{"compound": "brookite TiO2 with 2 Al for Ti and 2 Sb for Ti in 8 formula units", "system": "lowest arrangement found, stress-free", "method": "r2SCAN+rVV10", "remark": "this method missed its lab check; these methods wrongly put other TiO2 phases below rutile; the brookite cell's phonons weren't tested", "energy relative to the rutile phase [meV per formula unit]": 93.8}
{"compound": "amorphous Al2O3 bearing 7.2 OH groups per square nanometer", "system": "N atom (bonded to H, N and C; donating an H bond to O) of intact adsorbed benzotriazole, coverage 0.90 per nm²", "method": "HSE06 ΔSCF on r2SCAN+rVV10 geometries", "remark": "its lab check passed, but had no case like this; one small patch, and a learned potential made the glass; the surface is metastable, as it has a lower form", "core-level N 1s binding energy (from the vacuum level of the adsorbate-free surface, calibrated to one measured line) [eV]": 406.46}
{"compound": "solid As4O6 (SMILES O1[As]2O[As]3O[As]1O[As](O2)O3)", "system": "molecular crystal, space group Fd-3m, 2 formula units per primitive cell", "method": "r2SCAN+rVV10//rev-vdW-DF2", "remark": "the same calculation in rev-vdW-DF2 missed its lab check on differences between like compounds", "static sublimation energy (no vibrations) [kJ/mol]": 133.5, "sublimation enthalpy at 298 K [kJ/mol]": 129.0}
{"compound": "a-InGaZnO4 obtained at a quenching rate of 3 K ps⁻¹", "system": "In atom (bonded to 6 O; 3.40 Å from the defect) at an O vacancy holding two H (charge +2; as one H on metal and a hydroxyl; the missing O was bonded to 3 Ga; nearest metals Ga at 1.6 Å, Ga at 2.1 Å, Ga at 2.7 Å, Ga at 2.9 Å and In at 3.4 Å)", "method": "r2SCAN", "remark": "such values missed their lab check, which had only other elements; a learned potential made the glass; includes a lasting rearrangement of the glass", "quadrupole coupling C_Q of ¹¹⁵In [MHz]": -165, "field-gradient asymmetry η": 0.60}
{"compound": "bare Mo(110) slab", "system": "C atom (in C3H7Si; bonded to 2 H and 2 C) of reacted Si(nPr)Cl3 (split into C3H7Si (on Mo) and 3 × Cl (on Mo)), coverage 0.89 per nm²", "method": "r2SCAN on r2SCAN+rVV10 geometries", "remark": "other products may be lower", "Bader charge of C (ground state) [e]": 0.07}
{"compound": "α-AlF3(11-20) slab", "system": "reaction Al(CO)* + 3 F* → Al vacancy + AlF3(CO)(g) at a top Al atom (originally bonded to 5 F), 1.39 nm² cell", "method": "HSE06-D3(BJ)//r2SCAN+rVV10", "remark": "not checked against measurements", "desorption energy of the etch product [eV]": 3.99}
{"compound": "acidic hydrolysis of the Si-Si bond of SiH(SiH3)2-SiH3 (Si cluster model) by H3O⁺(aq)", "system": "3 further explicit waters, etchant at 1 mol/L, direct path with no adduct", "method": "ωB97M-V/SMD//B3LYP-D4", "remark": "this method missed its lab check; probably too high, as the hydronium must stay beside the bond", "Gibbs energy of the reactant complex relative to the separated reactants (25 °C) [kJ/mol]": 33.1, "Gibbs energy of the transition state relative to the separated reactants (Si-O forms, Si-Si breaks and 2 H transfers, 25 °C) [kJ/mol]": 190.3, "Gibbs energy of the product complex relative to the separated reactants (25 °C) [kJ/mol]": -4.9}
{"compound": "the aqueous cleavage of the Ga-As bond of Ga(OH)2(H2O)-AsH2 (a cluster model of GaAs) by HF2⁻", "system": "3 further explicit waters, etchant at 1 mol/L, a path on which the metal first binds the new group", "method": "ωB97M-V/SMD//B3LYP-D4", "remark": "this method missed its lab check; the metal has fewer neighbors than in many solids, so may react far more easily than its film; the metal may hold too few waters; ωB97M-V's barriers on metals are below measured ones", "Gibbs energy barrier at 25 °C (largest rise from the reactants or any minimum reached first, even off the path) [kJ/mol]": 87.2, "log10 of the Eyring rate per bond in s⁻¹ (25 °C, 1 mol/L of etchant)": -2.5}
{"compound": "Ni(EtCp)2 adsorbed on α-cristobalite SiO2(101) with 4.9 single silanols per nm²", "system": "coverage 0.61 per nm², intact", "method": "r2SCAN+rVV10", "net Bader charge on the adsorbate [e]": 0.05, "vacuum level shift on adsorption [eV]": -0.30, "magnitude of the adsorbate's Hirshfeld spin moment [μB]": 1.98}
{"compound": "clean Ru(0001) vs. SiOCH modelled as methylated a-SiO2 with 2.8 Si-CH3/nm² and 1.4 OH/nm²", "system": "initial uptake of tricarbonyl(trimethylenemethane)ruthenium after the inhibitor trimethylamine (100 Pa; a layer with a one-molecule gap in each cell wherever it stays), precursor at 10 Pa", "method": "transition-state theory on rev-vdW-DF2//r2SCAN+rVV10 (no better than guessing on published processes)", "remark": "this method missed its lab check on sticking probabilities; first steps on ideal surfaces, not a film's selectivity; one patch of a glass that a learned potential made; the limits are for a further step that takes 1 s or no time; the slab may have a lower form; this approach missed its lab check on selectivity; uptake on Ru(0001) is rough; uptake on SiOCH may be too low", "lower limit of log10 of the uptake rate on Ru(0001) over that on SiOCH (250 °C)": 7.0, "lower limit of log10 of the uptake rate on Ru(0001) over that on SiOCH (350 °C)": 5.9, "upper limit of log10 of the uptake rate on Ru(0001) over that on SiOCH (250 °C)": 9.4, "upper limit of log10 of the uptake rate on Ru(0001) over that on SiOCH (350 °C)": 10.0}
{"compound": "β-Ga2O3:Sb (C2/m, [Sb] = 6.3×10²⁰ cm⁻³, on 1.67% of Ga sites)", "system": "periodic array of neutral dopants, site beside 6 O, at the undoped r2SCAN lattice, site symmetry m, no spin-orbit coupling", "method": "r2SCAN", "remark": "not checked against measurements; another form is close in energy, and other methods may prefer it; one dopant per cell can't show mixed charge states", "number of free carriers per dopant in the host's bands": 0.00}
{"compound": "gas-phase reaction Ru(C2H5)Cp(CO)2 + HOSiH2OSiH2OH → Ru(OSiH2OSiH2OH)Cp(CO)2 + C2H6", "system": "second reactant: a molecular model of a pair of neighbouring silanols; surface modeled: silica", "method": "ωB97X-D3(BJ)", "transition-state entropy at 298 K and 1 bar (relative to the separated reactants, singlet path, step 2 of 2) [J/(mol K)]": -201.1, "zero-point contribution to the transition-state enthalpy (relative to the separated reactants, singlet path, step 2 of 2) [kJ/mol]": 1.1}
{"compound": "SiCl3F adsorbed on Si-terminated tetragonal MoSi2(112)", "method": "detailed balance with unit sticking on r2SCAN+rVV10//rev-vdW-DF2", "remark": "the same calculation in rev-vdW-DF2 missed its lab check on binding energies", "log10 of the desorption rate constant in s⁻¹ (200 °C)": 12.4, "log10 of the desorption rate constant in s⁻¹ (300 °C)": 12.9, "log10 of the desorption rate constant in s⁻¹ (400 °C)": 13.3}
{"compound": "NH2* → NH* + H* on Al/Rh-terminated RhAl(110)", "method": "optB88-vdW//rev-vdW-DF2", "remark": "the same calculation in rev-vdW-DF2 missed its lab check", "activation barrier from the adsorbed reactant [eV]": 0.99}
{"compound": "reaction RuO(dmpd)* → RuO* + dmpd* on Ru(10-15)", "system": "dmpd: 2,4-dimethylpentadienyl", "method": "harmonic transition-state theory on optB88-vdW//rev-vdW-DF2", "remark": "the same calculation in rev-vdW-DF2 missed its lab check on barriers", "log10 of the forward rate constant in s⁻¹ (200 °C)": 9.6, "log10 of the forward rate constant in s⁻¹ (300 °C)": 10.2, "log10 of the forward rate constant in s⁻¹ (400 °C)": 10.6, "log10 of the backward rate constant in s⁻¹ (300 °C, per site at unit coverages)": 3.9}
{"compound": "gas-phase reaction SiCl3(OtBu) → SiCl3 + OtBu", "method": "a collision-limit estimate on ωB97M-V//PBE0-D3(BJ)", "remark": "not checked against measurements", "log10 of an upper bound on the high-pressure rate constant in s⁻¹ (200 °C)": -35.3, "log10 of an upper bound on the high-pressure rate constant in s⁻¹ (300 °C)": -25.6, "log10 of an upper bound on the high-pressure rate constant in s⁻¹ (400 °C)": -18.9}
{"compound": "wurtzite GaN doped with 25% Sc on the cation sites", "system": "stress-free, one quasi-random Ga36Sc12N48 cell, uniform polarization reversal through the layered hexagonal structure", "method": "r2SCAN", "remark": "the same calculation in r2SCAN+rVV10 missed its lab check; real films switch at far lower fields", "intrinsic coercive field from the path's steepest slope (forward) [MV/cm]": 26.6, "intrinsic coercive field from the path's steepest slope (backward) [MV/cm]": 26.3}
{"compound": "non-crystalline In–Ga–Zn oxide with [In]:[Ga]:[Zn] = 5:1:3", "system": "In atom (bonded to 6 O at 2.10 to 2.31 Å), defect-free, quenched sample 2", "method": "r2SCAN with semicore states", "remark": "such values missed their lab check, which had only other elements; a learned potential made the glass", "quadrupole coupling C_Q of ¹¹⁵In [MHz]": -105}
{"compound": "zinc blende Al0.67Sc0.33N doped with 8.33% Y on the cation sites", "system": "stress-free, one quasi-random Al28Sc16Y4N48 cell", "method": "r2SCAN+rVV10", "mean Bader charge of Al [e]": 2.48, "mean Bader charge of Sc [e]": 1.86, "mean Bader charge of Y [e]": 1.94, "mean Bader charge of N [e]": -2.23}
{"compound": "I atom loss from gaseous SnFI2 to form SnFI", "method": "PBE0-D3(BJ)//ωB97X-D3(BJ)", "remark": "not checked against measurements", "bond dissociation energy at 0 K [eV]": 0.96}
{"compound": "F-covered monoclinic ZrO2(-111), 18.0 F atoms/nm²", "system": "reaction Zr(NMe2)2* + F* + Ga(NMe2)3(g) → Zr(NMe2)3* + GaF(NMe2)2(g) at a top Zr atom (originally bonded to already come out onto the surface, 6.4 Å from its site, and has 6 F), in a rebuilt form of the surface, 1.33 nm² cell", "method": "r2SCAN+rVV10", "remark": "not checked against measurements; includes a rearrangement of the surface; the surface has many rebuilt forms, and lower ones may exist; the surface is metastable, as it has a lower form", "reaction energy of the ligand's uptake [eV]": 0.90}
{"compound": "H-covered Ge(001)-2×1, with its top layer of Si", "system": "reaction H* + H* → H2(g) (recombinative desorption) with one atom from each of two neighbouring top atoms that aren't dimerised (SiH-H and SiH-H), 2.56 nm² cell", "method": "transition-state theory on RPBE//r2SCAN+rVV10", "remark": "r2SCAN+rVV10 missed its lab check on barriers; a lower path may exist", "log10 of the rate constant of crossing the barrier in s⁻¹ (300 °C)": -6.5, "log10 of the rate constant of crossing the barrier in s⁻¹ (400 °C)": -3.2, "log10 of the rate constant of crossing the barrier in s⁻¹ (500 °C)": -0.8}
{"compound": "anatase cell of 8 TiO2 units in which yttrium replaces 1 of the titanium atoms and chlorine replaces 1 of the oxygen atoms", "system": "lowest arrangement found, stress-free, space group Cm, the ideal anatase cell's axes a ≤ b", "method": "r2SCAN+rVV10", "remark": "not checked against measurements; functionals give different space groups", "lattice constant a [Å]": 3.849, "lattice constant b [Å]": 3.851, "lattice constant c [Å]": 9.984, "volume per formula unit [Å³]": 36.93, "largest deviation of a cell angle from 90° [degrees]": 3.3}
{"compound": "clean 2-layer Ge/Si(001)-2×1", "system": "neutral Al atom on Si's site, 2.36 nm² cell", "method": "HSE06-D3(BJ)//r2SCAN+rVV10", "remark": "r2SCAN+rVV10 missed its lab check; includes a rearrangement of the surface; its electronic state is in doubt", "segregation energy from the ninth atomic layer to the third atomic layer (under a dimer row) (negative if favourable) [eV]": -0.70}
{"compound": "aqueous Si–H oxidation of SiF3-H with HO2⁻ as the oxidizing agent", "system": "3 further explicit waters, etchant at 1 mol/L, multistep oxidation", "method": "ωB97M-V/SMD//B3LYP-D4", "remark": "this method missed its lab check", "Gibbs energy of the reactant complex relative to the separated reactants (25 °C) [kJ/mol]": 16.4, "Gibbs energy of the intermediate relative to the separated reactants (adduct, 25 °C) [kJ/mol]": -61.8, "Gibbs energy of the product complex relative to the separated reactants (25 °C) [kJ/mol]": -518.8}
{"compound": "a-SiCN:H with 21 at.% H (modeled as Si46N32C26H28)", "system": "reaction Si-H + NH3 → Si-NH2 + H2 of one molecule with one Si-H bond, at one 1.48 Å bond picked as typical, with the attacked Si bonded to 1 H, 1 N and 2 C, and the leaving H to 1 Si", "method": "r2SCAN on r2SCAN+rVV10 geometries", "remark": "not checked against measurements; the glass is a bond-switching model; this glass's gap and easiest reactions may be those of defects", "energy of the molecule beside the bond before it reacts (relative to the free gas and the empty glass) [eV]": -0.15}
{"compound": "germanium", "space_group": "#227", "system": "in shear on (110) along [001], other stresses relaxed", "method": "RPBE", "true shear stress (at 1.4% shear strain) [GPa]": 0.73, "true shear stress (at 3.5% shear strain) [GPa]": 1.82, "true shear stress (at 7% shear strain) [GPa]": 3.55, "true shear stress (at 10.5% shear strain) [GPa]": 5.15, "true shear stress (at 14% shear strain) [GPa]": 6.69, "true shear stress (at 17.5% shear strain) [GPa]": 7.93}
{"compound": "Si(100)-(2×1), with one H on each dimer atom, after adsorbing 1.7 HCl per nm²", "system": "1.18 nm² cell", "method": "rev-vdW-DF2//r2SCAN+rVV10", "remark": "a rebuilt layer, which a real surface needn't reach; r2SCAN+rVV10 missed its lab check on level shifts", "shift of the vacuum level from the unmodified surface (against the potential deep in the slab) [eV]": 0.36}
{"compound": "the gas-phase dissociative ionization e⁻ + MoHF5 → MoF5 + H⁺ + 2 e⁻", "method": "PBE0-D3(BJ)//ωB97X-D3(BJ)", "remark": "not checked against measurements", "thermochemical threshold energy at 0 K [eV]": 14.71}
{"compound": "interstitial Ni in amorphous CaMgSi2O6", "system": "charge +3, Fermi level at mid-gap, mean over cells' lowest sites", "method": "PBEsol on r2SCAN geometries", "remark": "not checked against measurements; a learned potential made the glass; charge or spin leaves the guest in some cells", "solution energy (against bulk Ni) [eV]": 4.84, "solution energy (against a free Ni atom) [eV]": -0.62}
{"compound": "MoNI3(ad) → MoNI2(ad) + I(ad) on β-Mo2N(001) (Mo/N-terminated)", "method": "RPBE//rev-vdW-DF2", "remark": "this method puts whole depositions too far uphill; the program warned about an electronic state", "reaction energy (each species adsorbed separately) [eV]": -0.42}
{"compound": "CH3N_ad → CH3_ad + N_ad on TiSi2(021) (C49 phase, Si termination, axes b > c > a)", "method": "harmonic transition-state theory on optB88-vdW//rev-vdW-DF2", "remark": "the same calculation in rev-vdW-DF2 missed its lab check on barriers", "log10 of the forward rate constant in s⁻¹ (200 °C)": -4.3, "log10 of the forward rate constant in s⁻¹ (300 °C)": -1.0, "log10 of the forward rate constant in s⁻¹ (400 °C)": 1.3, "log10 of the backward rate constant in s⁻¹ (300 °C, per site at unit coverages)": -8.5}